Formula, Symmetry, Theory, n-type doping limit below the conduction band minimum [eV], VBM-referenced Fermi energy at the hole-doping limit [eV]
Cu2MoO4, Fddd, "the study of doping limits (r2SCAN, against HSE06's band edges)", 1.26, -0.09
ZnO (zinc oxide), -, "the study of doping limits (r2SCAN, against HSE06's band edges)", -1.87, 0.03